First-principles data

Compound  Symmetry  Theory  net magnetic moment μ [Bohr magnetons per atom]
CuRb<sub>2</sub>Br<sub>2</sub>Cl<sub>4</sub>  I4/mmm  r2SCAN+rVV10  0.00
FeY<sub>3</sub>O<sub>6</sub>  Cmc2<sub>1</sub>  r2SCAN+U  0.50
AgNiCl2F3  C2/c  r2SCAN+U  0.00
RhBa<sub>6</sub>S<sub>2</sub>Cl<sub>3</sub>  C2/m  r2SCAN+rVV10  0.07
VTlBr<sub>2</sub>F  P4/mmm  r2SCAN+U+rVV10  0.00
Fe<sub>3</sub>V<sub>13</sub>  Amm2  DFT (r2SCAN)  0.07
EuIr2P2  P3_221  DFT (r2SCAN)  0.00
PtCoSc<sub>2</sub>  P4/mmm  DFT (r2SCAN)  0.19
PaGaLiBr<sub>6</sub>  P-31c  r2SCAN+rVV10  0.11
Ga<sub>3</sub>RuZr<sub>2</sub>  P6<sub>3</sub>/mmc  DFT (r2SCAN)  0.12
Sc<sub>2</sub>Ti<sub>2</sub>CBi<sub>2</sub>  I4/mmm  DFT (r2SCAN)  0.00
InSc<sub>7</sub>  Fm-3m  DFT (r2SCAN)  0.00
RbK2GdTa2O8  P-3m1  DFT (r2SCAN)  0.50
PuTlNa<sub>2</sub>Cl<sub>8</sub>  P2/m  r2SCAN+rVV10  0.00
ZnCoO3  C2/c  r2SCAN+U  0.00
PuHgLi<sub>2</sub>Cl<sub>8</sub>  P2/m  r2SCAN+U  0.33
CaCo9Si4  I4/mcm  DFT (r2SCAN)  0.66
Pt<sub>9</sub>FeHf<sub>2</sub>  P4/mmm  DFT (r2SCAN)  0.00
Sc<sub>6</sub>GeTe<sub>2</sub>  Pnma  DFT (r2SCAN)  0.00
Sc6Ga2C  Fm-3m  DFT (r2SCAN)  0.12
AlMnY<sub>2</sub>C  P4/mmm  DFT (r2SCAN)  0.00
SnEuBr<sub>4</sub>  R-3m  r2SCAN+rVV10  1.17
Cs3LaNp2Se6  C2/m  r2SCAN+rVV10  0.67
FeCu<sub>3</sub>Li<sub>4</sub>O<sub>8</sub>  R-3m  r2SCAN+U  0.00